Q: What does DD-r2SCAN give for a substitutional O atom in C [Fd-3m] (overall spin moment 0 μB when the defect charge is 0, 1 μB when it is -1) (remark: the spin is unsure; may be a broken-symmetry spin state; such values missed their lab check)?
A: The emission linewidth at 0 K for electron capture by the 0 charge state is 0.12 eV and the full width at half maximum of the emission band at 0 K for hole capture at charge -1 is 0.30 eV.

Q: What does r²SCAN give for a B–Pt defect pair (B_{Si}–Pt_{Si}) in Si (overall spin moment 1 μB when the defect charge is 0, 0 μB when it is -1) (remark: such values missed their lab check)?
A: The emission linewidth at 0 K for electron capture by the 0 charge state is 0.10 eV and the full width at half maximum of the emission band at 0 K for hole capture at charge -1 is 0.09 eV.

Q: What does r²SCAN give for Os replacing Ge in rutile GeO2 [P4_2/mnm] (overall spin moment 0 μB when the defect charge is +2, 1 μB when it is +1) (remark: such values missed their lab check)?
A: The emission linewidth at 0 K for electron capture by the +2 charge state is 0.54 eV.

Q: What does HISS give for a Be–vacancy defect pair (Be_{Ga}–V_{Ga}) in GaN (total magnetic moment 1 μB for q = +1 and 0 μB for q = 0, metastable configuration at q = 0) (remark: the same atoms are lower as another defect; such values missed their lab check)?
A: The emission linewidth at 0 K for electron capture by the +1 charge state is 0.47 eV and the full width at half maximum of the emission band at 0 K for hole capture at charge 0 is 0.48 eV.

Q: What does r²SCAN give for a F–F defect pair (F_{C}–F_{i}) in 4H-SiC [P6_3mc] (quasi-cubic C site, spin moment 0 μB in charge state +2 and 1 μB in charge state +1) (remark: such values missed their lab check)?
A: The emission linewidth at 0 K for electron capture by the +2 charge state is 0.28 eV and the full width at half maximum of the emission band at 0 K for hole capture at charge +1 is 0.29 eV.

Q: What does DD-r2SCAN give for a vacancy–H defect pair (V_{N}–H_{i}) in β-Si3N4 [P6_3/m] (N site, CN = 3 (Si), d_avg = 1.73 Å, M = 1 μB (q = +1), 0 μB (q = 0), metastable at q = 0) (remark: one charge is never the lowest (negative U); a lower electronic state was found; such values missed their lab check)?
A: The emission linewidth at 0 K for electron capture by the +1 charge state is 0.63 eV and the full width at half maximum of the emission band at 0 K for hole capture at charge 0 is 0.63 eV.

Q: What does r²SCAN give for C on O's site next to interstitial H in HfZrO4 [Pc] (on the O site with 2 Hf + 2 Zr neighbours at a mean 2.19 Å, net spin 1 μB at charge -2 and 0 μB at charge -3, in a metastable form at charge -2) (remark: one charge is never the lowest (negative U); the host also self-traps holes; such values missed their lab check)?
A: The full width at half maximum of the emission band at 0 K for hole capture at charge -3 is 0.47 eV.

Task: estimate the HISS result for a B self-interstitial in BN [F-43m] (total magnetic moment 0 μB for q = +1 and 1 μB for q = 0, metastable configuration at q = 0) (remark: such values missed their lab check).
Answer: emission linewidth at 0 K for electron capture by the +1 charge state 0.47 eV and full width at half maximum of the emission band at 0 K for hole capture at charge 0 0.75 eV

Q: What does HSE give for Nb on Hf's site next to interstitial H in monoclinic HfO2 [P21/c] (net spin 0 μB at charge +2 and 1 μB at charge +1, in a metastable form at charge +1) (remark: the pair isn't bound at some charges; such values missed their lab check)?
A: The emission linewidth at 0 K for electron capture by the +2 charge state is 0.57 eV.

Q: What does HSE give for N replacing O in theta-Al2O3 (O site, CN = 3 (Al), d_avg = 1.83 Å, M = 1 μB (q = +2), 0 μB (q = +1), metastable at q = +1) (remark: such values missed their lab check)?
A: The emission linewidth at 0 K for electron capture by the +2 charge state is 0.69 eV.

Q: What does r²SCAN give for a missing Al atom in AlAs (overall spin moment 3 μB when the defect charge is 0, 2 μB when it is -1) (remark: the spin is unsure; such values missed their lab check)?
A: The emission linewidth at 0 K for electron capture by the 0 charge state is 0.10 eV and the full width at half maximum of the emission band at 0 K for hole capture at charge -1 is 0.14 eV.